Computed values

Compound  System  Functional  h_C above the clean-surface top atomic plane [angstrom]  Distance from the carbon atom to its nearest ruthenium neighbor [angstrom]  q_Bader(C) [e]
TS for inward diffusion of C into the stepped Ru(10-15) surface  C areal density 1.0 nm⁻², path endpoints: lowest-energy subsurface sites ≤ 2.15 Å and 2.15–4.3 Å deep  rev-vdW-DF2  -4.78  1.84  -0.63